Q: What does HSE12s give for TaW2Mo (Pm)?
A: The calculated energy band gap is 0.00 eV.